Formula, System, Functional, Remark, Result
interstitially incorporated H in amorphous In–Ga–Sn–Zn–O (atomic ratio In:Ga:Sn:Zn = 2:1:1:2), "E_F at the CBM, referenced to ½H2", HSE06 (relaxed in HSE06), a learned potential made the glass; not checked against measurements, "standard deviation over samples of the lowest formation energy among all sites, charge +1 0.20 eV; inter-sample SD of ΔE_f at the energetically preferred site in the -1 charge state (only the hydride included in the -1 state) 0.31 eV"
interstitial H in amorphous Sn-Zn oxide (Sn:Zn = 1:2), "Fermi level at the conduction band minimum, against ½H2", DD-PBE0, a learned potential made the glass; not checked against measurements, "standard deviation over samples of the lowest formation energy among all sites, charge +1 0.12 eV; inter-sample SD of ΔE_f at the energetically preferred site in the -1 charge state (only the hydride included in the -1 state) 0.21 eV"
interstitial H in amorphous Ga-Zn oxide (Ga:Zn = 1:5), "Fermi level at the conduction band minimum, against ½H2", DFT-HSE06, a learned potential made the glass; not checked against measurements, "standard deviation over samples of the lowest formation energy among all sites, charge +1 0.20 eV"